Compound	Symmetry	Functional	Remark	Formation enthalpy [eV per atom]
Ir1 Ni1 Si2 Zr1	I-4m2	SCAN	doubtful: it includes the strain energy of another functional's geometry	-0.9
Al3 B1 N2 P2	P3m1	r2SCAN+SOC	-	-0.8
HgInPS	R3m	TM	-	-0.2
Cu1 Ga2 Ti1	P4/mmm	PBEsol	-	-0.4
SnPt2S2Se4	Cm	r2SCAN+D3(BJ)	-	-0.5
Cu4 K1 Nb2 S8 Tl1	Pm	PBEsol	-	-0.8
In3 N2 P1 Sc6	C2/m	PBEsol	-	-1.2
CrAu5	P4/mmm	MS-B86bl	not the ground state; doubtful: it includes the strain energy of another functional's geometry	0.0
Ag1 Ga2 Sb1 Te2	I-4m2	r2SCAN	-	-0.3
Ba3 Br4 I4 Sr1	Pm	r2SCAN	-	-2.5
Cu1 Pt1	P4/nmm	PET-OMAD-S (machine-learned potential)	-	-0.1
Br6 Na1 Rb2 Rh1	P-3m1	r2SCAN	-	-1.5
Lu1 Ni1 Zn4	P-6m2	HSE06	doubtful: it includes the strain energy of another functional's geometry	-0.3
Mo1 Se4 Ta2 Te2	P3m1	r2SCAN+rVV10	-	-0.7
Ir1 Si2	Pnnm	HSE06	-	-0.5
Cd2 S3 Se1 Zn2	Cmm2	LDA	-	-0.7
Ag1 Al1 Se8 Tl4	P-42m	optB88-vdW	-	-0.3
Au3 K1 Na2 Sb2	R-3m	PBEsol	-	-0.4
Ta1 W4	I4/mmm	rev-vdW-DF2	-	-0.1
Ce1 H1 I1 O1	R-3m	MACE-MPA-0+D3(BJ) (machine-learned potential)	-	-2.1
MoSi2C3	I-4m2	PBEsol	-	0.2
K4 Ni1 S8 Sb2	P-1	PBEsol	-	-0.7
In5 P3 Sb2	I-4m2	BEEF-vdW	-	-0.1
Cu1 Hf1 In1	P6<sub>3</sub>mc	HSE06	-	-0.2